Calculated properties

Q: What does LAK on r2SCAN geometries give for a Zn atom (bonded to 4 O; 3.72 Å from the defect) at an O vacancy holding one H (charge +1; as H on metal; the missing O was bonded to 3 In; nearest metals In at 1.9 Å, In at 2.0 Å, In at 2.1 Å, In at 3.6 Å and In at 3.7 Å) in amorphous In-Zn oxide (In:Zn = 5:1) (remark: such values missed their lab check; a learned potential made the glass)?
A: The quadrupole coupling C_Q of ⁶⁷Zn is 18.8 MHz.

Task: estimate the LAK on r2SCAN geometries result for a Zn atom (bonded to 4 O; 2.96 Å from the defect) at interstitial H (charge -1; as H on metal; nearest metals Zn at 1.7 Å, Zn at 1.8 Å, Zn at 2.7 Å, Zn at 3.0 Å and Zn at 3.3 Å) in a-GaZnO (Ga:Zn = 1:2) (remark: such values missed their lab check; a learned potential made the glass; usually not the lowest form at this charge; includes a lasting rearrangement of the glass).
Answer: quadrupole coupling C_Q of ⁶⁷Zn 34.7 MHz